{"formula": "wurtzite CdO", "case": "(11-20)-plane biaxial strain: +1%", "xc": "r2SCAN", "remark": "doubtful: the gap is so narrow that the bands may be crossed or inverted", "theoretical band gap [eV]": 0.12, "measured": "unstrained CdO (Fm-3m): optical gap 2.1 eV (mostly optical gaps, may exceed electronic gap)"}
{"formula": "NaPb3", "sg": "P4/mmm", "case": "-2.25% biaxial strain in the (110) plane", "xc": "LDA", "remark": "doubtful", "mean density of states in a window of roughly ±0.2 eV centred on E_F [states/eV per atom]": 0.463, "average Fermi velocity [10⁵ m/s]": 6.120, "strain energy [meV atom⁻¹]": 2.737, "mean in-plane normal stress in the tension-positive convention [GPa]": -1.218}